transition-state theory on HSE06-D3(BJ)//r2SCAN+rVV10 with a CCSD(T) cluster correction run on 4H-SiC(000-1):H, reaction SiCl2(g) + H* → SiHCl2* (insertion in a surface bond) at a surface C atom, 0.98 nm² simulation cell (remark: not checked against measurements) finished: log10 of the reaction rate per free site in s⁻¹ from the gas at 1 Torr and 1100 °C = -3.4, log10 of the reaction rate per free site in s⁻¹ from the gas at 1 Torr and 1350 °C = -2.4, log10 of the reaction rate per free site in s⁻¹ from the gas at 1 Torr and 1600 °C = -1.7, log10 of the rate constant in s⁻¹ from the adsorbed state at 1100 °C = 5.3, log10 of the rate constant in s⁻¹ from the adsorbed state at 1350 °C = 6.4
transition-state theory on r2SCAN+rVV10 run on α-cristobalite SiO2(101) with 4.9 single silanols per nm², etch step (*O)2SiF2 + FNO(g) → (*O)SiF3 + *ONO (FNO breaking the Si-O back bond; once the site has reacted with 1 HF), 1.63 nm² cell (remark: this method missed its lab check on barriers; a lower path may exist) finished: log10 of the reaction rate per free site in s⁻¹ from the gas phase at 1 Torr and 25 °C = -1.1, log10 of the reaction rate per free site in s⁻¹ from the gas phase at 1 Torr and 250 °C = -0.1, log10 of the reaction rate per free site in s⁻¹ from the gas phase at 1 Torr and 600 °C = 0.6, log10 of the rate constant in s⁻¹ for reaction from the adsorbed state at 25 °C = 1.5, log10 of the rate constant in s⁻¹ for reaction from the adsorbed state at 250 °C = 5.8, log10 of the rate constant in s⁻¹ for reaction from the adsorbed state at 600 °C = 8.0